DFT results

Crystal, Space group, System, Theory, Magnetization M [μ_B/atom]
IrNi5, Cm, "(010) slab, 7.6 Å film", vdW-DF, 0.65
Fe2Ir3Zn, P4/mmm, "(101) slab, 10.4 Å film", r²SCAN, 1.14
CrCoTe2Br2, P-1, -, TASK, 0.75
ScIrCoSn, F-43m, "(110) slab, 6.7 Å film", GGA-PBEsol, 0.02